| Crystal | Space group | Method | Result |
|---|---|---|---|
| NaLiPtF6 | P-31c, trigonal | HSE06 | computed minimum vertical gap between the valence and conduction bands 4.88 eV; computed band gap with SOC 4.70 eV; computed direct band gap with SOC 4.71 eV |
| NaCa2PuO6 | P21/c, monoclinic | r2SCAN | computed minimum vertical gap between the valence and conduction bands 2.22 eV; computed band gap with SOC 1.62 eV |
| Ag2MnSnCl6 | R-3, rhombohedral | HSE06 | computed minimum vertical gap between the valence and conduction bands 3.89 eV; computed band gap with SOC 3.78 eV |
| KCr3Te3 | P63/m, hexagonal | HSE06 | computed minimum vertical gap between the valence and conduction bands 1.17 eV; computed band gap with SOC 1.04 eV |
| CuCN2 | Cmcm | HSE06 | computed minimum vertical gap between the valence and conduction bands 2.29 eV |
| K3TaPoSe3 | R3m, rhombohedral | HSE06 | computed minimum vertical gap between the valence and conduction bands 2.63 eV; computed band gap with SOC 2.17 eV; computed direct band gap with SOC 2.17 eV |
| CsCoAmSe3 | Cmcm, orthorhombic | HSE06 | computed minimum vertical gap between the valence and conduction bands 1.38 eV |
| C7H5N3O2 | P-1, triclinic | HSE06 | computed minimum vertical gap between the valence and conduction bands 3.45 eV; computed band gap with SOC 3.45 eV |
| Rb2Np2O7 | Imma, orthorhombic | HSE06 | computed minimum vertical gap between the valence and conduction bands 3.51 eV |
| CsPbCuF6 | Imma, orthorhombic | HSE06 | computed minimum vertical gap between the valence and conduction bands 1.51 eV; computed band gap with SOC 1.50 eV |
| CaLu2O4 | Fd-3m, cubic | HSE06 | computed minimum vertical gap between the valence and conduction bands 5.52 eV; computed band gap with SOC 5.42 eV; computed direct band gap with SOC 5.49 eV |
| Cs2Ca3Cl8 | C2/m, monoclinic | r2SCAN+rVV10 | computed minimum vertical gap between the valence and conduction bands 5.90 eV |
| CsKNi2Cl8 | R-3, rhombohedral | r2SCAN+U+rVV10 | computed minimum vertical gap between the valence and conduction bands 1.64 eV |
| Ac(BH4)3 | Fm-3c | r2SCAN | computed minimum vertical gap between the valence and conduction bands 5.80 eV; computed band gap with SOC 5.61 eV |
| Mg3SeO6 | R-3, rhombohedral | r2SCAN | computed minimum vertical gap between the valence and conduction bands 3.63 eV |
| Rb2NaPu3O12 | R-3m, rhombohedral | r2SCAN+U | computed minimum vertical gap between the valence and conduction bands 1.42 eV; computed band gap with SOC 0.96 eV |